Computed values

We ran GGA-PBE on PtCoMn2Fe4 in P4/mmm, No. 123 and found that its density ρ is 9.889 g/cm^3, its mean nearest-neighbour (NN) spacing is 2.483 Å, its cell parameter a is 5.849 Å, its c is 2.882 Å, its mean interatomic distance between cobalt and its 8 nearest neighbouring atoms is 2.444 Å and its mean interatomic distance between manganese and its 8 nearest neighbouring atoms is 2.522 Å. When Cu3Pd2 in P4/mmm, No. 123 is calculated with GGA-PBE (remark: doubtful), the DOS near E_F (about ±0.4 eV) is 0.450 states/eV per atom. We ran PBE+D3(BJ) on In3Ga3P2Sb4 in Cm and found that its computed electronic band gap is 0.00 eV. We ran r²SCAN on the point defect In_Ge in LiNaGeTeO6 in R3, No. 146 (1 in 4) and found that its computed max. energy gap near E_F is 3.399 eV and its computed HOMO-LUMO energy gap ΔE_HL is 0.000 eV. We ran r²SCAN on the point defect Te_Sb in Mg2Na2SbAs in Pmma, No. 51 (1 in 4) (remark: doubtful: it includes the strain energy of another functional's geometry) and found that its substitutional energy is 0.36 eV. When the (010) HZO surface in Pc, No. 7 (5.0 Å film) is calculated with PET-OMat-S (machine-learned potential), the surface energy per unit area is 1.46 J m⁻². We ran GGA-PBEsol on Zn2LiAu in Fm-3m, No. 225 and found that its DOS near E_F (about ±0.4 eV) is 0.256 states/eV per atom. We ran SCAN on a neutral P vacancy in CuPt-ordered Ga2PAs in R3m (28-atom cell) and found that its total spin magnetic moment of the cell is 0.997 Bohr magnetons and its largest single-site spin moment (m_max) is 0.075 Bohr magnetons. We ran GGA-PBE on the (010) surface of TaNbP2 in Pc (14.1 Å film) (remark: doubtful: it includes the strain energy of another functional's geometry) and found that its surface energy per unit area is 2.29 J m⁻². We ran SevenNet-l3i5 (machine-learned potential) on a sheet of NbWS3Se in Cm (1 layer) (remark: doubtful: it includes the strain energy of another functional's geometry) and found that its formation energy per atom is -0.86 eV atom⁻¹. We ran GGA-PBE on Al10MoW in P312, No. 149 (remark: doubtful: the average over energy may be far from the value at the Fermi level itself, and can even change the other way) and found that its DOS near E_F (about ±0.4 eV) is 0.197 states/eV per atom. We ran GGA-PBE on Ga substituting for Al in B20 PtAl in P213 (1 in 16) and found that its cell parameter a is 4.919 Å, its doped-site bond distance d_avg, averaged over the 7 nearest neighbours is 2.652 Å and its relative change in volume per atom is 0.199 %. We ran GGA-PBE on Ga substituting for Ge (site 1 of 2) in HfTiGe2O8 in I-4m2 (1 in 4) and found that its total spin magnetic moment of the cell is 1 Bohr magnetons and its largest single-site spin moment (m_max) is 0.107 Bohr magnetons. We ran GGA-PBE on the (010) double perovskite TiLa2MgO6 surface (8.4 Å film) and found that its E_vac − E_CBM is 2.75 eV. When the (110) β-gallium nitride surface (9.7 Å film) is calculated with PBE+D3(BJ), the E_vac − E_CBM is 4.28 eV. When GaN (P63mc) is measured, the electron affinity is 4.1 eV (n-type). We ran LDA on Hg substituting for Sc in ScAl2N3 in P63mc (1 in 6) and found that its total spin magnetic moment of the cell is 0.955 Bohr magnetons and its largest single-site spin moment (m_max) is 0.153 Bohr magnetons.